Calculated properties

Crystal  System  Functional  Remark  Result
wurtzite AlN containing 16.7 at.% boron relative to total cations  +2% biaxially strained (0001) film, disorder represented by a single Al40B8N48 SQS, concerted polarization flip through the flat-layered hexagonal structure  PBEsol  -  spontaneous polarisation along c, taken as half the switched charge 133.0 μC/cm²
α-quartz SiO2  complex formed by a carbon dopant on a silicon site and a carbon dopant on an oxygen site (C_Si–C_O), charge -1, spin 1/2, about C1 symmetry, nucleus: Si with 3 O at 1.63 to 1.66 Å and 1 C at 1.85 Å, 1.85 Å from the atom with the most spin  DD-PBE0 on HSE06 geometries  this charge is never the stable one; the isotropic part lacks core polarization  A_iso(²⁹Si) 52.2 MHz; A_dip(²⁹Si) (A∥ = A_iso + 2A_dip) -3.35 MHz